Al(C2H5)2Cl(ads) on Al3Sc(111) with Al/Sc termination | rev-vdW-DF2 | zero-point energy change on adsorption -0.03 eV | net Bader charge on the adsorbate -0.47 e | work function change on adsorption (one adsorbate per 1.16 nm²) -0.01 eV | highest harmonic wavenumber of the adsorbate 2987 cm-1
AlBr(ads) on Mo(110) | rev-vdW-DF2 (remark: some starts fell apart, so it may be short-lived) | zero-point energy change on adsorption 0.04 eV | net Bader charge on the adsorbate 0.30 e | work function change on adsorption (one adsorbate per 1.12 nm²) 0.44 eV | highest harmonic wavenumber of the adsorbate 460 cm-1
SiCl3OC(CH3)(CHC(CH3)(O)) adsorbed on Ni/Si-terminated NiSi(111) | rev-vdW-DF2 (remark: a lower, chelated state may have been missed) | zero-point energy change on adsorption 0 eV | net Bader charge on the adsorbate -1.39 e | work function change on adsorption (one adsorbate per 1.54 nm²) -0.27 eV | highest harmonic wavenumber of the adsorbate 3075 cm-1
Al(Me-amd)(C2H5)2 adsorbed on Al/Ir-terminated IrAl(110), Me-amd: N,N'-dimethylacetamidinate | rev-vdW-DF2 | zero-point energy change on adsorption 0.09 eV | net Bader charge on the adsorbate 0.19 e | work function change on adsorption (one adsorbate per 1.79 nm²) -1.04 eV | highest harmonic wavenumber of the adsorbate 3086 cm-1